Simulation summary

DFT-r2SCAN run on hexagonal Hf₄SnC₂Se(112̄0) surface (P6̄m2), slab thickness = 5.0 Å finished: surface energy = 2.13 J/m2
HSE12 run on tetragonal V₃Mo₂Rh(1 1 0) surface (P4/mmm), slab thickness = 4.3 Å finished: calculated band gap = 0.00 eV
DFT-r2SCAN run on MgIr2Zn6 (R-3m), (11-20) surface, 7.3 Å film finished: surface energy = 1.18 J/m2
r2SCAN+D3(BJ)-ATM run on monoclinic In₆GaP₄As₃ (Cm), neutral interstitial H (Hᵢ), 28-atom supercell finished: calculated widest gap near the Fermi level = 0.561 eV, calculated gap between filled and empty levels = 0.000 eV